amorphous GaZnO_x (Ga/Zn = 5/1), Ga atom (bonded to 4 O; 2.85 Å from the defect) at an O vacancy holding one H (charge +1; as H on metal; the missing O was bonded to 3 Ga; nearest metals Ga at 1.8 Å, Ga at 2.1 Å, Ga at 2.9 Å, Ga at 3.1 Å and Ga at 3.7 Å) | LAK on r2SCAN geometries (remark: such values missed their lab check; a learned potential made the glass; includes a lasting rearrangement of the glass) | ⁷¹Ga quadrupole coupling constant (C_Q): -28.8 MHz